{"compound": "TiRuAl", "space_group": "Cmcm", "method": "TM", "remark": "doubtful: it includes the strain energy of another functional's geometry", "ΔHf [eV/atom]": -0.5}
{"compound": "HfZr3C", "space_group": "Pm-3m", "method": "SCAN", "ΔHf [eV/atom]": -0.3}
{"compound": "Fr6O2IBr", "space_group": "P-6m2", "method": "HSE06", "ΔHf [eV/atom]": -1.3}
{"compound": "Ti4AlGeN2", "space_group": "P-6m2", "method": "AM05", "remark": "doubtful: it includes the strain energy of another functional's geometry", "ΔHf [eV/atom]": -1.4}
{"compound": "Sn4SSe2Te", "space_group": "Cmmm", "method": "SevenNet-0 (machine-learned potential)", "ΔHf [eV/atom]": -0.4}
{"compound": "LiMg3La2Pd4", "space_group": "C222", "method": "r²SCAN+SOC", "ΔHf [eV/atom]": -0.6}
{"compound": "TiNbCN", "space_group": "Pmma", "method": "OFR2", "ΔHf [eV/atom]": -1.2}
{"compound": "Rb2HgGeSe4", "space_group": "I-4", "method": "PBEsol", "ΔHf [eV/atom]": -0.7}
{"compound": "ordered Hf0.5Ti0.5N", "space_group": "P-3m1", "method": "SevenNet-0 (machine-learned potential)", "ΔHf [eV/atom]": -1.7}
{"compound": "Ta3NbPt", "space_group": "Cm", "method": "optB88-vdW", "remark": "doubtful: it includes the strain energy of another functional's geometry", "ΔHf [eV/atom]": -0.2}
{"compound": "CoPtSi", "space_group": "F-43m", "method": "RPA@r²SCAN", "ΔHf [eV/atom]": -0.4}
{"compound": "Ba2Zn2O2SeTe", "space_group": "P3m1", "method": "optB88-vdW", "remark": "doubtful: it includes the strain energy of another functional's geometry", "ΔHf [eV/atom]": -1.9}
{"compound": "Ge2PtSe2S4", "space_group": "Cm", "method": "LDA", "remark": "doubtful: it includes the strain energy of another functional's geometry", "ΔHf [eV/atom]": -0.4}
{"compound": "Li2AgAuSnS4", "space_group": "I222", "method": "r2SCAN", "ΔHf [eV/atom]": -0.5}
{"compound": "AlIn3O4", "space_group": "Amm2", "method": "r2SCAN", "ΔHf [eV/atom]": -1.8}
{"compound": "Ti2Zr2BiSb", "space_group": "Cmcm", "method": "PBEsol", "ΔHf [eV/atom]": -0.4}
{"compound": "Ti2MoRu9", "space_group": "P-3m1", "method": "PET-MAD-S 1.6 (machine-learned potential)", "ΔHf [eV/atom]": -0.1}
{"compound": "Y3AuAg2", "space_group": "P-3m1", "method": "PET-OMAD-S (machine-learned potential)", "ΔHf [eV/atom]": -0.5}
{"compound": "BSbO4", "space_group": "F-43m", "method": "MS0", "ΔHf [eV/atom]": -1.5}
{"compound": "Sc2Te", "space_group": "P63/mmc", "method": "PBEsol", "ΔHf [eV/atom]": -0.7}
{"compound": "Rb2GeClBr3", "space_group": "Immm", "method": "PBEsol", "ΔHf [eV/atom]": -1.4}
{"compound": "ordered InAs0.75Sb0.25", "space_group": "Pmm2", "method": "r2SCAN", "ΔHf [eV/atom]": -0.3}
{"compound": "FePd2Al3", "space_group": "P-3m1", "method": "PBEsol", "remark": "not the ground state", "ΔHf [eV/atom]": -0.7}
{"compound": "Zn4SeS2Te", "space_group": "I-4", "method": "r2SCAN", "ΔHf [eV/atom]": -0.8}